- fcc Cu Σ5(310)[001] STGB (Mg on a host site at the boundary), magnesium at an areal density of one atom per 0.20 nm² of interface, tensile loading normal to the interface at 0 K, no transverse strain allowed, 40-site bicrystal with a minimum width of 3.6 Å and interfaces 12 Å apart: RPBE (remark: not checked against measurements; usually a few % past an instability) theoretical tensile strength (peak normal stress) 12.4 GPa
- Ru (space group P63/mmc), ordered alloy with Nb on 1 of 16 Ru sites, neutral Ru15Nb cell of symmetry P-6m2, in tension along [0001], other stresses relaxed: PBEsol (remark: not checked against measurements; earlier instabilities weren't tested; the pure host has one before its peak) theoretical tensile strength, taken at the first true-stress peak 41.4 GPa, nominal tensile strain at the stress maximum 11.2 %, change in ideal tensile strength relative to the pure host -13.0 %
- interstitial C at the Σ5 (310)[001] symmetric tilt grain boundary in bcc Mo, carbon at an areal density of one atom per 0.31 nm² of interface, tensile loading normal to the interface at 0 K, no transverse strain allowed, 52-site bicrystal with a minimum width of 5.2 Å and interfaces 13 Å apart: PBEsol (remark: not checked against measurements; usually a few % past an instability) theoretical tensile strength (peak normal stress) 34.0 GPa